At the AM05 level, Ni2SnSb (P-6m2) shows a volume of 16.6 Å³ per atom.
According to r2SCAN meta-GGA, In4AlN5 (Imm2) (-1.2% strain applied along the [010] axis) has a volume of 14.4 Å³ per atom.
According to DFT (PBEsol), Al6Si5 (R-3c) has a volume of 19.0 Å³ per atom.
At the HSEsol level, Hf2Si (I4/mcm) (+1.2% (001) biaxial strain) shows a volume of 18.6 Å³ per atom.